Calculated properties

When SrVB₂O₆ (space group P-1, no. 2) is calculated with r2SCAN+U, the quadrupole coupling size (V) is 8.71 MHz, the highest NQR line (V) is 1.85 MHz, the field gradient Vzz (B) is 2.73 ×10²¹ V/m², the field gradient's asymmetry (B) is 0.19, the quadrupole coupling size (B) is 2.68 MHz and the highest NQR line (B) is 1.35 MHz.
When Zr3PdPt2In2Ga (space group Amm2) is calculated with r2SCAN, the interband ε2 (0.5 eV) is 10, the interband ε2 (0.75 eV) is 21, the interband ε2 (1 eV) is 33, the interband ε2 (1.25 eV) is 24, the interband ε2 (1.5 eV) is 23 and the interband ε2 (2 eV) is 32.
When Pd₂La₅As (space group I4/mcm, no. 140) is calculated with r2SCAN, the formation energy is -0.80 eV per atom.
We ran r2SCAN+U on CsAgNpBr5 (space group C2/c) and found that its volume is 39.9 Å³ per atom.
When ordered Ba₀.₈Sr₀.₂Zn (space group P4/mmm, no. 123) is calculated with r2SCAN, the permittivity at 633 nm (ε1) is -4.9 and the permittivity at 633 nm (ε2) is 12.
When IrMnLiO₆ (space group C2, no. 5) is calculated with r2SCAN, the electron mass (at 5° from the normal to the ab plane) is 1.6 m_e, the electron mass (at 5° from a) is 6.3 m_e and the electron mass (along b) is 12 m_e.
We ran r2SCAN on the Mössbauer hyperfine parameters of 119Sn in Sn₃NiSr₂ (space group Fmmm, no. 69) and found that its mean isomer shift against CaSnO3 or SnO2 is 1.97 mm/s.
We ran HSE06 on LiHI (space group C2/m) and found that its theoretical band gap is 5.75 eV.